DFT results

We ran DFT-PBEsol on ordered CsO3I0.5Br0.5 (Cm) (-2% (001) biaxial strain) and found that its volume is 19.2 Å3/atom.
When LiBiO3 (R-3) (keeping the LiNbO3 lattice) is calculated with r2SCAN0, the calculated VBM–CBM gap is 4.03 eV. Experimentally, unstrained LiBiO3 (Pccn) has an optical gap of 1.63 eV (diffuse reflectance).
When BaHgGeSe4 (Ama2) (+1.8% shear strain between [001] and [010]) is calculated with PET-MAD-S 1.6 (machine-learned potential), the energy relative to the unstrained structure is 0.696 meV/atom and the shear component of the stress tensor is 0.385 GPa.
We ran PET-MAD-S 1.6+D3(BJ) (machine-learned potential) on TiWO5 (I4mm) (at 9 GPa) and found that its volume is 16.0 Å3/atom.
When MgSnO2 (P3m1) is calculated with DFT-PBE, the calculated VBM–CBM gap is 0.25 eV.
When LiFeO2 (C2/m) is calculated with SevenNet-0 (machine-learned potential) (remark: doubtful: it relaxed to a cell whose proportions differ from the given one's by over 8%), the volume is 9.5 Å3/atom.
When ordered BaZr0.5Ti0.5O3 (P4/mmm) (at 8 GPa) is calculated with DFT-PBE, the effective mass of electrons is 0.61 m_e.
We ran GW (G0W0 from PBE) on ordered In0.5Ga0.5P (P3m1) (+2% uniaxial strain parallel to [0001]) and found that its calculated VBM–CBM gap is 1.21 eV. When unstrained In0.5Ga0.5P (phase not stated) is measured, the band gap is 1.8 eV.